Calculations on the reaction GeH3CH3(g) → GeH2CH3* + H* (dissociative adsorption) at the two atoms of one dimer (bare Ge and bare Ge) on 2×1-reconstructed clean Ge(001) (surface cell area 2.56 nm²) with HSE06-D3(BJ)//r2SCAN+rVV10 (remark: not checked against measurements) yield a pre-reaction adsorption energy, negative when bound of -0.67 eV and an energy change on going from the separated reactants to the product of -1.83 eV.
With r2SCAN+rVV10, we obtain for the reaction O-H* + Si2Cl6 → O-Si(SiCl3)Cl2* + HCl (first ligand exchange; SiCl3 = trichlorosilyl) on dried amorphous SiO2, with strained, exposed Si and 1.4 free OH per nm² (1.45 nm² surface cell) (remark: not checked against measurements; may bind too strongly, as part of the slab is held; one patch of a glass that a learned potential made) a reactant E_ad (negative for exothermic adsorption) of -0.77 eV.
Calculations on the etch step Cl(g) → Cl (on the site's own Si), with the surface's Ge-Si parted (the first reaction of Cl• near the Si-Si back bond of (*Ge)(*Si)SiCl2; once the site has reacted with 1 Cl2; Ge in place of one of the site's Si neighbours) on Si(100)-(2×1):Cl with one Cl per dimer atom (1.18 nm² supercell) with HSE06-D3(BJ)//r2SCAN+rVV10 with a ωB97M-V cluster correction (remark: not checked against measurements; includes the strain of a crowded layer; without the halogen atom's spin-orbit coupling) yield an initial-state adsorption energy E_ad (negative for binding) of -0.19 eV and an E_rxn (product minus isolated reactants) of -2.74 eV.
With RPBE//r2SCAN+rVV10, we obtain for the etch step (*N)2(*NH)Si(OH) + H2O(g) → (*N)(*NH)Si(OH)2 + *NH (H2O breaking the Si-N back bond (to *N), with a neighbouring group of the surface as the proton's relay) on amorphous Si3N4 with 4.3 NH2 and 4.3 NH per nm² (at the Si that starts bonded to O at 1.64, N at 1.71, N at 1.79 and N at 1.86 Å, whose 1.86 Å bond breaks, 1.16 nm² cell) (remark: not checked against measurements; one patch of a glass that a learned potential made; one site of one small amorphous model; the surface is metastable, as it has a lower form) an initial-state adsorption energy E_ad (negative for binding) of -0.23 eV.
With RPBE//r2SCAN+rVV10, we obtain for the ligand transfer F* + SiCl3(CH3) → Cl* + SiFCl2(CH3), which hands Cl to a top In atom (originally bonded to 6 F) on InF3(01-12) (1.17 nm² cell) (remark: not checked against measurements) a binding energy of the reactant on the surface before reaction (negative if bound) of 0.40 eV, a net reaction energy including product desorption, relative to the separated reactants of -0.66 eV, a reaction energy with products still adsorbed, relative to the separated reactants of -0.13 eV and a desorption energy of the product molecule of -0.53 eV.
Calculations on the reaction O-H* + LaCp3 → O-La(C5H5)2* + CpH (first ligand exchange) on hydroxyl-terminated hexagonal La2O3(0001) with a surface OH density of 10.0 nm⁻² (surface cell area 1.20 nm²) with ωB97M-V//r2SCAN+rVV10 (remark: not checked against measurements) yield a pre-reaction adsorption energy, negative when bound of -2.17 eV, an overall reaction energy, from separated reactants to separated products of -0.86 eV, a reaction energy from separated reactants to separated products, best site found of -1.22 eV, an energy change from separated reactants to products still adsorbed on the surface of -1.57 eV and a desorption energy E_des (gaseous product) of 0.71 eV.
With r2SCAN+rVV10, we obtain for the reaction NH3(g) + Cl* → NH2* + HCl(g) (exchange with a surface group; the molecule's H atom bonds to the surface group's Cl atom, and the rest of the molecule stays on the surface) at a surface In atom on otherwise adsorbate-free InN(10-10) surface (H* on an N next to the site, 1.61 nm² cell) (remark: not checked against measurements) a pre-reaction adsorption energy, negative when bound of -1.72 eV and an overall reaction energy, from separated reactants to separated products of 0.98 eV.
Calculations on the ligand transfer F* + Al(C2H5)3 → C2H5* + AlF(C2H5)2, which hands C2H5 to a top Mg atom (originally bonded to 5 F) on MgF2(110) slab (surface unit cell of 1.58 nm²) with r2SCAN+rVV10 (remark: not checked against measurements) yield a binding energy of the reactant on the surface before reaction (negative if bound) of -1.91 eV, a net reaction energy including product desorption, relative to the separated reactants of 1.67 eV, a reaction energy with products still adsorbed, relative to the separated reactants of -1.15 eV, a desorption energy of the product molecule of 2.83 eV and an energy of reaction from isolated reactants to desorbed products, with the surface in its most stable structure found of 1.37 eV.